First-principles data

| compound | space group | functional | density ρ [g/cm3] | signed distance to the hull of all other phases (positive above) [meV atom⁻¹] | cohesive energy [eV atom⁻¹] |
|---|---|---|---|---|---|
| Al3 N4 Sc1 | No. 38 | DFT (r2SCAN) | 3.31 | 201 | 5.81 |